DFT results

crystal & space group & theory & result \\
\hline
AgCuZnAl & P4mm & LDA & calculated E_gap 0.00 eV \\
Rb3AsSe4 & I-43m & HSE06 & density 3.689 g/cm3; ⟨dNN⟩ 2.737 angstrom; lattice parameter a 8.352 angstrom; avg. NN distance at the As site (4 neighbors) 2.333 angstrom \\